Calculated properties

When the aqueous cleavage of the Si-Ge bond of SiH2-Ge on an edge of a ten-atom cage cut from silicon and capped with H, as on a (100) face, with Si elsewhere (a cluster model of SiGe) by F⁻ (3 additional explicit water molecules, 1 M etchant, associative mechanism) is calculated with LC-ωPBE-D3(BJ)/SMD//B3LYP-D4 (remark: this method missed its lab check; ωB97M-V's barriers for Ge and SiGe are far above those from measured etch rates), the Gibbs energy barrier at 25 °C (largest rise from the reactants or any minimum reached first) is 107.7 kJ/mol and the log10 of the Eyring rate per bond in s⁻¹ (25 °C, 1 mol/L of etchant) is -6.1. We ran hybrid DFT (HSE06) on Ca on Ga's site next to Sn on Ga's site in β-Ga2O3 (C2/m) (charge +1, spin 1/2, on the Ga site with 6 O at a mean 2.00 Å and the Ga site with 6 O at a mean 2.00 Å, about C1 symmetry, nucleus: Ga with 4 O at 1.81 to 1.90 Å, 1.9 Å from the atom with the most spin) (remark: the isotropic part lacks core polarization) and found that its isotropic ⁶⁹Ga hyperfine coupling a is -74.5 MHz and its axial ⁶⁹Ga hyperfine coupling b (A∥ = a + 2b) is 1.91 MHz. When SiBrN(CH3)2 surface species on a Mo5Si3(110) slab with silicon termination is calculated with rev-vdW-DF2, the shortest bond from adsorbate Si to surface Mo is 2.48 Å, the longest C-N bond length within the adsorbate is 1.46 Å, the N-Si bond length within the adsorbate is 1.73 Å and the Si-Br bond length within the adsorbate is 2.31 Å. When the V_Al–Ar complex in AlN2Ti (I41/amd) (nearest neighbours of Ar: 6 N, 3 Ti, 5 Al, one Ti displaced from its lattice site to an Al site) is calculated with DFT (r2SCAN) (remark: rough, from a coarse k-mesh), the relaxation volume is 15.1 Å³. When a Sc dopant on a Si site complexed with a vanadium dopant on a Si site in 4H-CSi (both on k sites of Si, spin moment 0 μB in charge state 0 and 1 μB in charge state -1, metastable in charge state 0) is calculated with HISS (remark: such values missed their lab check), the relaxation energy (charge 0, from the geometry of charge -1) is 0.40 eV, the Huang Rhys factor (charge 0, from the geometry of charge -1) is 4.5, the effective phonon energy (charge 0, along the 0/-1 configuration coordinate) is 82 meV, the relaxation energy (charge -1, from the geometry of charge 0) is 0.40 eV, the Huang Rhys factor (charge -1, from the geometry of charge 0) is 4.6 and the effective phonon energy (charge -1, along the 0/-1 configuration coordinate) is 81 meV. When Co at the coincidence boundary between Mo (110) and 3C-SiC (111) terminated by Si (area per solute 0.84 nm², supercell with 6:5 surface cells, rotation angle 19.5°, in-plane strains in SiC of 2.3% and 0.2%) is calculated with RPBE (remark: the same calculation in r2SCAN missed its lab check; an idealized interface, with no sites tried inside the SiC), the Rice-Wang change in the work of separation per solute atom (negative if embrittling) (solute on the Mo fracture surface) is -0.33 eV. We ran HSE06 (relaxed in HSE06) on interstitial H in amorphous In-Sc oxide (In:Sc = 5:1) (remark: a learned potential made the glass; probably too shallow; leaves out levels buried in the valence band) and found that its standard deviation over sites of the filled Kohn-Sham level of H (charge -1) is 0.21 eV. We ran r²SCAN+rVV10 on Al-doped orthorhombic Pbcn HfO2 with 12.5% of cation sites doped and charge-compensating O vacancies on 3.12% of O sites (εxx = εyy = 0% referred to the polar phase's (001) plane, this phase's own lowest-energy orientation, one SQS realization, Hf28Al4O62) and found that its mean Bader charge of Al is 2.59 e, its mean Bader charge of Hf is 2.73 e and its mean Bader charge of O is -1.40 e. When SrZrO3 perovskite (1 Zn_Zr + 1 O vacancy per 8 f.u.) (most stable configuration found, fully relaxed, P1 symmetry, pseudocubic a ≤ b ≤ c, clamped single-domain values at 0 K) is calculated with DFT (LDA) (remark: the same calculation in r2SCAN+rVV10 missed its lab check), the lowest principal static permittivity is 24.5, the middle principal static permittivity is 27.7 and the highest principal static permittivity is 32.1. When adsorbed Si* on the (100) facet of Cu (Fm-3m) (unreconstructed vicinal (9 -1 1) surface, steps along [011], terrace width 11.4 Å, one Si atom per 7.6 Å of step length) is calculated with RPBE on rescaled PBEsol geometries (remark: the same calculation in r2SCAN+rVV10 missed its lab check), the binding energy to the step (from its best terrace site to its best step site, positive if it gathers at steps) is 0.29 eV, the change in the step energy per length (on moving the Si from the terrace to the step) is -37 meV/Å, the log10 of the ratio of its best step site's occupancy to its best terrace site's (dilute Boltzmann estimate at 25 °C) is 4.9, the log10 of the ratio of its best step site's occupancy to its best terrace site's (dilute Boltzmann estimate at 200 °C) is 3.1 and the log10 of the ratio of its best step site's occupancy to its best terrace site's (dilute Boltzmann estimate at 400 °C) is 2.2. When the point defect Li_Al in Al2Au (Fm-3m) is calculated with RPBE on r²SCAN geometries (remark: not checked against measurements), the solution energy (against bulk Li and bulk Al) is -0.02 eV. When a Zn atom (bonded to 4 O; 2.65 Å from the defect) at an O vacancy holding two H (charge +2; as one H on metal and a hydroxyl; the missing O was bonded to 4 Zn; nearest metals Zn at 1.8 Å, Zn at 1.9 Å, Zn at 2.1 Å, Zn at 2.4 Å and Zn at 3.4 Å) in Ga-Zn-O in the amorphous phase (Ga:Zn at. ratio 1:2) is calculated with DFT (r2SCAN) (remark: not checked against measurements; a learned potential made the glass; without the cell's charged background, about 0.2 eV higher per unit of positive charge; with the core hole its sign may differ), the initial-state Zn 1s binding-energy shift (relative to its element's mean in the defect-free film) is -0.01 eV and the initial-state Zn 1s binding-energy shift (relative to the same atom without the defect) is 0.16 eV.